Calculated properties

When Fr2PoO3 [Pnma, No. 62] is calculated with DFT-r2SCAN, the E_f is -1.35 eV per atom. We ran r2SCAN+rVV10 on InIO4 [Cmcm, No. 63] and found that its magnetic moment is 0.00 μB/atom. When CuSeCN [P63mc, No. 186] is calculated with DFT-r2SCAN, the mh* along the heaviest direction is 0.897 m_e and the energy separation between the highest and second-highest valence bands at the VBM k-point is 0.00 eV. When Cd2Cl3 [C2/m, No. 12] is calculated with r2SCAN+rVV10, the ε(0) is 7.6. We ran DFT-r2SCAN on BaZnH4 [F-43m] and found that its volume is 14.7 Å3/atom. When NaGaS2 [I4/mcm, No. 140] is calculated with DFT-r2SCAN, the volume is 21.9 Å3/atom. When CaBiS2Cl [C2/m, No. 12] is calculated with r2SCAN+rVV10, the density ρ is 4.45 g cm⁻³, the decomposition energy ΔEd (compound minus competing phases) is 21 meV atom⁻¹ and the cohesive energy Ec is 3.99 eV per atom. When SmCo2Ge2 [I4/mmm, No. 139] is calculated with DFT-r2SCAN, the density ρ is 8.44 g cm⁻³, the decomposition energy ΔEd (compound minus competing phases) is -47 meV atom⁻¹ and the density of states at the Fermi level is 0.53 per eV per atom.